Within HSE06-D3(BJ)//r2SCAN+rVV10, the etch step (*O)2SiF2 + HCl(g) + H2O(g) → (*O)SiClF2 + *OH + H2O(g) (HCl breaking the Si-O back bond, with H2O as the proton's relay; once the site has reacted with 1 HF) on α-cristobalite SiO₂(101) with 4.9 Q3 silanols per nm² (surface unit cell of 1.63 nm²) (remark: r2SCAN+rVV10 missed its lab check on barriers; a higher saddle may lie on the way; the saddle covers only a later part of the step; the saddle covers only part of the step) is found to have an energy barrier from the start of the reaction path of 1.06 eV, an energy of the transition state relative to the isolated reactants of 0.08 eV and a backward barrier from the adsorbed product state of 0.40 eV.

The etch step (*Si)(*SiH)SiF2 + H2O(g) → (*SiH)SiF2(OH) + *SiH (H2O breaking the Si-Si back bond; once the site has reacted with 1 HF) on hydrogen-terminated silicon (110) with one Si-H bond per top-layer atom (1.25 nm² supercell) was studied in RPBE//r2SCAN+rVV10 (remark: r2SCAN+rVV10 missed its lab check on barriers; a higher saddle may lie on the way), where its activation energy E_a with respect to the adsorbed reactant state equals 0.97 eV, its E(TS) − E(separated reactants) equals 0.98 eV and its ΔE‡_rev equals 2.35 eV.